With TASK on r²SCAN geometries, we obtain for Zn₂SnO₄ (P₄₁₂₂):Mo_Zn 12.5%, 3.1×10²¹ cm⁻³ (neutral dopants periodically arranged on sites with 6-fold oxygen coordination, undoped lattice constants from r2SCAN, SOC omitted) (remark: not checked against measurements; the valence band edge is ill-defined) an average majority-spin Mo d-level energy in the conduction band above the valence-band edge of 5.99 eV, a bottom edge of the Mo d level (majority spin) in the CB relative to the VBM of 5.15 eV, a top of the spin-majority Mo d-derived band in the CB, measured from the VBM of 6.43 eV, a filling fraction of the majority-spin Mo d state in the conduction band of 0.0 % and a share on Mo of the majority-spin Mo d level in the conduction band of 43 %.

Calculations on the Hf-P pair (Hf_Ge–P_Ge) in alpha-quartz germanium oxide (charge state 0, total spin 1/2, approximate point group C1) with PBEsol on HSE06 geometries (remark: this charge is never the stable one) yield a total spin-up minus spin-down population of the Ge atoms of 0.50 electrons, a total spin-up minus spin-down population of the Hf atoms of 0.01 electrons, a total spin-up minus spin-down population of the O atoms of 0.49 electrons and a total spin-up minus spin-down population of the P atoms of 0.00 electrons.

With DD-PBE0 on HSE06 geometries, we obtain for Pt on the Mg site (Pt_Mg) in periclase (magnesium monoxide) (charge 0, spin 1, about Oh symmetry, nucleus: Mg with 6 O at 2.10 to 2.12 Å, 2.99 Å from the atom with the most spin, mean of 12 alike) a CQ(²⁵Mg) of 1.76 MHz and a site spin magnetisation (Voronoi-cell integration) of -0.003 electrons.

Calculations on an unsupported (101̄0) film with a thickness of 1.17 nm, made of Pd₂Al₃ (#164) (10 atomic planes thick, aluminum outermost on each side) with RPBE on rescaled r²SCAN geometries (remark: this method missed its lab check on elements' work functions) yield a workfunction ϕ of 3.95 eV.

With r²SCAN on HSE06 geometries, we obtain for W on the Si site (W_Si) in 3C-carborundum (3C polytype, charge 0, spin 1, about Td symmetry, nucleus: W with 4 C at 2.03 Å, part of the defect and with the most spin) a site spin magnetisation (Voronoi-cell integration) of 1.372 electrons.

With r²SCAN ΔSCF on r²SCAN+rVV10 geometries, we obtain for a C atom (bonded to 3 H and O) of intact adsorbed MeOH on pristine am-Al₂O₃ surface (coverage = 0.90/nm2) (remark: one small patch, and a learned potential made the glass; at best metastable, as a reacted form is lower) a C 1s BE (vs. E_vac of the adsorbate-free surface, one-point calibration to experiment) of 293.60 eV.

Calculations on a substitutional Rh atom (Rh_Si) in diamond cubic elemental silicon with r²SCAN with HSE06 band edges (remark: unreliable, as a larger cell changes the relaxation energy greatly) yield an E_rel (h⁺ capture at q = 0) of 0.22 eV.

With rev-vdW-DF2, we obtain for SiH₃ on the Si-precovered (7.2 atoms nm⁻²), Si-terminated tetragonal WSi₂(112) surface (1.24 nm² of surface per periodic cell) (remark: this method missed its lab check on clean surfaces; the surface itself rearranges) an energy of formation from SiH₄(g) and H₂(g) of -0.70 eV.

Calculations on Be at the coincidence boundary between Cu (111) and Ru (0001) (one solute atom per 0.72 nm², with Ru strained -2.7% and -2.7% to fit a 13:12 surface-cell match at 16.1° rotation) with DFT-PBEsol (remark: the same calculation in r2SCAN missed its lab check; an idealized interface, with no sites tried inside the Ru; the conductor would break within itself first) yield a ΔW_sep per solute atom (Rice-Wang), solute on the Ru fracture surface, negative for embrittlement of 0.61 eV.

With DD-PBE0 on HSE06 geometries, we obtain for Ga on Hf's site next to Ga on Hf's site in HfZrO4 (Pc) (polar orthorhombic phase, Hf and Zr in alternate (001) planes, charge -1, spin 1/2, about C1 symmetry) (remark: this charge is never the stable one) a total spin-up minus spin-down population of the Ga atoms of -0.01 electrons, a total spin-up minus spin-down population of the Hf atoms of 0.00 electrons, a total spin-up minus spin-down population of the O atoms of 1.02 electrons and a total spin-up minus spin-down population of the Zr atoms of -0.01 electrons.

Calculations on an O atom (bonded to 3 Ga; 3.08 Å from the defect) at an O vacancy holding one H (charge -1; as H on metal; the missing O was bonded to 3 Ga; nearest metals Ga at 1.9 Å, Ga at 2.1 Å, Ga at 2.4 Å, Ga at 2.7 Å and Ga at 3.4 Å) in amorphous In-Ga-O with In:Ga = 1:2 with HSE06 on r²SCAN geometries (remark: such values missed their lab check; a learned potential made the glass; it may ionize in a larger cell; metals trap two of the electrons, and in HSE06 such forms are almost never as stable as charge +1) yield a ¹⁷O quadrupole coupling C_Q (eQV_zz/h) of 5.19 MHz.

Calculations on an ordered monolayer of the phosphonic acid C12H27O3P (R-PO(OH)2 → RPO3H* + ½ H2, R = dodecyl) on bare Ni(111) (4.81 molecules per nm², 1 per cell) with optB88-vdW on rev-vdW-DF2 geometries (remark: this kind of calculation missed its lab check; such changes were mostly too negative; noisy by about 0.05 eV) yield a work function change upon coating of -1.25 eV.

Calculations on interstitial gallium near the interface between amorphous HfO₂ and the underlying amorphous In₃GaZn₂O₈ (0.1 Å into the amorphous HfO2 from interface 2, bonded to 5 O at charge +3, Fermi level at the VBM of amorphous In3GaZn2O8, against α-Ga) with HISS (remark: one site in one model; includes a wider rearrangement of the stack; not converged with the cell's size; a hybrid's energy for a metal is a doubtful reference; not checked against measurements) yield a ΔEf, charge state +3 of -10.02 eV.

With DD-r²SCAN, we obtain for Si on Zr's site next to Ta on Zr's site in monoclinic ZrO2 (P21/c) (in its lowest form at each charge) (remark: its two charges lie on unlike sites or axes; not checked against measurements) a transition level ε(+1/−1) measured from the VBM of 5.28 eV, a shift per unit pressure of the (+1/-1) defect level measured from the valence band edge, ET − EV of 37 meV/GPa and a pressure coefficient of the energy separation from the (+1/-1) level up to the CBM of -35 meV/GPa.

Calculations on the aqueous oxidation of the Si-C bond of Si(OH)2F-CH3 (a cluster model of a low-k organosilicate) by HO2⁻ (3 further explicit waters, etchant at 1 mol/L, multistep oxidation) with ωB97M-V/SMD//B3LYP-D4 (remark: this method missed its lab check) yield an E_elec(RC) rel. to isolated reactants of -77.6 kJ/mol, a TS1 electronic energy relative to the free reactants (Si-O bond forms) of -48.2 kJ/mol, an electronic energy of the intermediate adduct with respect to the isolated reactants of -73.7 kJ/mol and an electronic energy of the post-reaction complex with respect to the separated reactants of -413.0 kJ/mol.

With binary-encounter-Bethe (BEB) theory on G0W0 levels//ωB97X-D3(BJ), we obtain for gaseous PtCl (name: platinum monochloride) (remark: not checked against measurements) a Maxwellian EII rate coefficient at kT_e = 2 eV of 4.9e-16 m³/s, a Maxwellian EII rate coefficient at kT_e = 3 eV of 3.6e-15 m³/s, a Maxwellian EII rate coefficient at kT_e = 5 eV of 2e-14 m³/s and a Maxwellian EII rate coefficient at kT_e = 10 eV of 9.2e-14 m³/s.

With TASK on r²SCAN geometries, we obtain for the F-43m ZnTe host with nitrogen incorporated at 1.56% of the tellurium lattice positions (2.8×10²⁰ cm⁻³) (ordered neutral dopants, r2SCAN+rVV10 lattice parameters of the pristine host, spin-orbit coupling neglected) (remark: not checked against measurements) a change in VBM energy due to doping, with the host atom cores as reference of -0.005 eV, a valence-band-edge spectral weight after doping of 97 % and a nitrogen character of the valence band edge of 0.8 %.

Calculations on Mo interstitial in a-ZrO₂ (cell average, taking the minimum-energy configuration from each cell) with r²SCAN+rVV10 on r²SCAN geometries (remark: not checked against measurements; a learned potential made the glass) yield a transition level ε(+6/+5) measured from the VBM of 1.15 eV, a transition level ε(+5/+4) measured from the VBM of 1.60 eV and a transition level ε(+4/+3) measured from the VBM of 2.32 eV.

Calculations on the Be-vacancy pair (Be_Al–V_N) in wurtzite aluminium nitride (#186) (charge +1, spin 1/2, about Cs symmetry, nucleus: Al with 4 N at 1.88 to 1.91 Å, 3.11 Å from the atom with the most spin) with DFT-HSE06 (remark: the isotropic part lacks core polarization) yield a ²⁷Al Fermi contact coupling A_iso of 6.63 MHz and an axial part b of the aluminum-27 hyperfine interaction (A∥ = A_iso + 2b) of 0.36 MHz.

Calculations on Cl2 adsorbed on bare rutile SnO2(110) (coverage 0.78 per nm², intact) with RPBE-D3//r²SCAN+rVV10 (remark: not checked against measurements; depends on the slab's thickness; at best metastable, as a reacted form is lower in r2SCAN+rVV10) yield an adsorption energy (negative if bound) of -0.62 eV.

With r²SCAN-D4/SMD//B3LYP-D4 with 12 explicit outer waters, we obtain for H⁺ release from [Au(C₂H₅NO₂)(OH)(H₂O)₂]²⁺ yielding [Au(C₂H₄NO₂)(OH)(H₂O)]⁺ + H₂O in water (ligand, in any protonation state: glycinate) (remark: the same calculation in ωB97M-V/SMD missed its lab check; the method's mean absolute error on like measurements is 2.6 log units; a structure keeps a stray imaginary mode) a pKa (25 °C) of -5.7.

With rev-vdW-DF2, we obtain for subsurface interstitial N under the stepped Ru(10-15) surface (the most weakly bound atom of an adsorbed layer of 9.9 N atoms/nm² (10 per cell), with the others left on the surface, most stable site 2.15 to 4.3 Å deep) a largest shift in a host atom's position caused by all nitrogen atoms in the cell of 0.41 Å and a total strain energy of the substrate in the simulation cell, arising from all its N atoms of 3.66 eV.

Calculations on an ordered monolayer of the phosphonic acid C4H11O3P (R-PO(OH)2 → RPO3* + H2, R = butyl) on bare (110)-oriented tantalum surface (5.21 × 10¹⁴ molecules/cm², 2 per cell) with optB88-vdW on rev-vdW-DF2 geometries (remark: this kind of calculation missed its lab check; such changes were mostly too negative; noisy by about 0.05 eV) yield a work function change upon coating of -2.87 eV.

With HSE06 on r²SCAN geometries, we obtain for a Zn atom (bonded to 4 O at 1.90 to 1.99 Å) in amorphous Ga-Zn-O with Ga:Zn = 1:1 (defect-free quenched configuration #6) (remark: such values missed their lab check; a learned potential made the glass) a ⁶⁷Zn quadrupole coupling C_Q (eQV_zz/h) of -10.0 MHz.